We ran r²SCAN on a PbSnTe₂(001) slab in P4/mmm, No. 123 (remark: perhaps lowered by a distortion) and found that its surface energy is 0.26 J/m².

When the (100) surface of Sr2ScGaO5 in Ima2 is calculated with r²SCAN (remark: perhaps lowered by a distortion), the surface energy is 1.26 J/m².

When a Sr₁₆TiGe₁₅O₄₈(100) slab in Fm3̄m, No. 225 is calculated with r²SCAN (remark: may be polar), the surface energy is 1.31 J/m².

We ran r²SCAN on the (11-20) surface of Gd3Pd2In3 in P-62m and found that its surface energy is 1.15 J/m².

We ran r²SCAN+rVV10 on a Bi₂₄AuSb₇S₄₈(101) slab in P1, No. 1 (remark: may be polar) and found that its surface energy is 0.37 J/m².

When a MgCdZn₂O₄(100) slab in Pm, No. 6 is calculated with r²SCAN, the surface energy is 1.03 J/m².

We ran r²SCAN+rVV10 on a K₂TiO₃(201) slab in Cmcm, No. 63 and found that its surface energy is 0.67 J/m².

We ran r²SCAN on the (110) surface of ZnBeS2 in I-42d and found that its surface energy is 0.61 J/m².

We ran r²SCAN on an Y₂Ru(310) slab in I4/mcm, No. 140 and found that its surface energy is 1.06 J/m².

When a Fe₃GaAl₂(001) slab in Pmmm, No. 47 is calculated with r²SCAN, the surface energy is 2.15 J/m².

We ran r²SCAN+rVV10 on an ordered Hf₀.₅Zr₁.₅S₃(131) slab in C2/m, No. 12 and found that its surface energy is 0.80 J/m².

When a Tm₁₃In₂(221) slab in P1̄, No. 2 is calculated with r²SCAN, the surface energy is 1.09 J/m².